Mg3HgTe4 in P-43m was studied in HSE06, where its a equals 6.484 Å, its density equals 4.775 g/cm^3, its average nearest-neighbor distance equals 2.801 Å and its mean nearest-neighbour (NN) distance of tellurium for a coordination number of 4 equals 2.808 Å.
Within r2SCAN, a neutral Rh vacancy (V_Rh) in In3RhCa2 in P6_3/mmc (36-site supercell) is found to have a mean radial displacement of the defect's first coordination shell (positive outward) of 0.055 Å and a maximum host-atom displacement of 0.068 Å.
In4PAsSb2 in Amm2 was studied in PBEsol, where its transverse sound velocity vt of the polycrystalline aggregate equals 2.044 km s⁻¹ and its Debye temperature from elastic wave velocities equals 217.4 K.
SnY in P2_1/m was studied in MACE-MPA-0 (machine-learned potential), where its average volume per atom equals 28 A^3/atom.